Computed values

* RuWTi2O8 (Cm): PET-MAD-S 1.6 (machine-learned potential) bulk modulus K 165 GPa
* MgEr (Pm-3m): DFT (PBE) total magnetic moment per atom 1.28 μB/atom
* SnWS4 (P-6m2): DFT (PBE) calculated E_g 0.00 eV
* ordered Hf0.5Ti0.5O2 (P-4m2), in the HfZrO4 lattice: mBJ (remark: doubtful) conduction-band effective mass 1.71 m0
* CsCoF3 (C2): PBE+U heat of formation -2.64 eV atom⁻¹
* ScMg2Se3F (P-6m2), +3% (0001) biaxial strain: HSE06 hybrid DFT calculated lowest direct bandgap 2.503 eV
* corundum-type indium(III) oxide (R-3c): BLYP conduction-band effective mass 0.13 m0; vs observed: In2O3 (Ia-3): electron mass = 0.3 m_e (crystalline)
* Ge2SbScTe5 (P3m1), +3.6% biaxial strain in the (0001) plane: PBE0 calculated lowest direct bandgap 1.212 eV
* Sn5SSe2Te2 (Imm2), +2% (100) biaxial strain: PET-OMat-S (machine-learned potential) V/N 30.4 Å^3/atom
* GeInSbTe4, nanosheet: DFT (PBEsol) calculated E_g 0.38 eV
* antifluorite lithium telluride: DFT (PBE) direction-averaged hole mass m_h (harmonic mean) 0.469 m0
* PbZrO2Br2 (P4mm): PBE+rVV10L (remark: doubtful) direction-averaged hole mass m_h (harmonic mean) 1.089 m0